Computed values

gas-phase reaction TiH(NMe2)3 → TiH(NMe2)2 + NMe2 | ωB97M(2)//PBE0-D3(BJ) (remark: not checked against measurements) | bond-breaking enthalpy at 298 K 356.9 kJ/mol
gas-phase reaction Mo(C4H6)(CO)4 → Mo(C4H6)(CO)3 + CO, C4H6: butadiene | ωB97M(2)//PBE0-D3(BJ) (remark: this method missed its lab check) | bond-breaking enthalpy at 298 K 135.4 kJ/mol
gas-phase reaction InMe2(OtBu) → InMe(OtBu) + Me | ωB97M-V//PBE0-D3(BJ) (remark: not checked against measurements) | bond-breaking enthalpy at 298 K 263.6 kJ/mol | Gibbs free energy of reaction at 298 K and 1 bar 218 kJ/mol | Gibbs free energy of reaction at 500 K and 1 bar 185 kJ/mol | Gibbs free energy of reaction at 700 K and 1 bar 153 kJ/mol
the gas-phase reaction SeCl(OiPr) → SeCl + OiPr | ωB97M-V//PBE0-D3(BJ) (remark: not checked against measurements) | bond-breaking enthalpy at 298 K 232.1 kJ/mol | Gibbs free energy of reaction at 298 K and 1 bar 184 kJ/mol | Gibbs free energy of reaction at 500 K and 1 bar 149 kJ/mol | Gibbs free energy of reaction at 700 K and 1 bar 115 kJ/mol
gas-phase reaction BH2(nPr) → BH2 + nPr | ωB97M-V//PBE0-D3(BJ) (remark: not checked against measurements) | bond-breaking enthalpy at 298 K 436.5 kJ/mol | Gibbs free energy of reaction at 298 K and 1 bar 387 kJ/mol | Gibbs free energy of reaction at 500 K and 1 bar 353 kJ/mol | Gibbs free energy of reaction at 700 K and 1 bar 319 kJ/mol
gas-phase reaction HfF4(py) → HfF4 + pyridine, py: pyridine | CCSD(T)//PBE0-D3(BJ) (remark: not checked against measurements) | bond-breaking enthalpy at 298 K 110.1 kJ/mol
gas-phase reaction Si(SiMe3)(NMe2)3 → Si(NMe2)3 + SiMe3 | r2SCAN-D4//PBE0-D3(BJ) | bond-breaking enthalpy at 298 K 296.8 kJ/mol
gas-phase reaction LaCp2(iBu) → LaCp2 + iBu | ωB97M(2)//PBE0-D3(BJ) (remark: not checked against measurements) | bond-breaking enthalpy at 298 K 265.0 kJ/mol
the gas-phase reaction GeH2F2 → GeHF2 + H | CCSD(T)//PBE0-D3(BJ) | bond-breaking enthalpy at 298 K 358.9 kJ/mol
gas-phase reaction W(CO)5(CNMe) → W(CO)4(CNMe) + CO, CNMe: methyl isocyanide | ωB97M(2)//PBE0-D3(BJ) (remark: this method missed its lab check) | bond-breaking enthalpy at 298 K 193.2 kJ/mol
gas-phase reaction TaO(OEt)3 → TaO(OEt)2 + OEt | CCSD(T)//PBE0-D3(BJ) (remark: not checked against measurements) | bond-breaking enthalpy at 298 K 485.3 kJ/mol
gas-phase reaction SiF3(Me-amd) → SiF3 + Me-amd, Me-amd: N,N'-dimethylacetamidinato | CCSD(T)//PBE0-D3(BJ) (remark: not checked against measurements; the program warned about an electronic state) | bond-breaking enthalpy at 298 K 475.9 kJ/mol
gas-phase reaction Cu(Me-amd) → Cu + Me-amd, Me-amd: N,N'-dimethylacetamidinato | PBE0-D3(BJ) (remark: not checked against measurements) | bond-breaking enthalpy at 298 K 236.7 kJ/mol | entropy of reaction at 298 K and 1 bar 125 J/(mol K)
gas-phase reaction AlMe(OMe)2 → Al(OMe)2 + Me | PBE0-D3(BJ) (remark: not checked against measurements) | bond-breaking enthalpy at 298 K 340.3 kJ/mol | entropy of reaction at 298 K and 1 bar 150 J/(mol K)
gas-phase reaction Fe(tfac)3 → Fe(tfac)2 + tfac, tfac: trifluoroacetylacetonato | PBE0-D3(BJ) (remark: not checked against measurements; a ground state's spin is unsure) | bond-breaking enthalpy at 298 K 207.9 kJ/mol | entropy of reaction at 298 K and 1 bar 207 J/(mol K)
gas-phase reaction RuF3 → RuF2 + F | CCSD(T)//PBE0-D3(BJ) (remark: not checked against measurements; spin-orbit coupling is treated only roughly) | bond-breaking enthalpy at 298 K 300.2 kJ/mol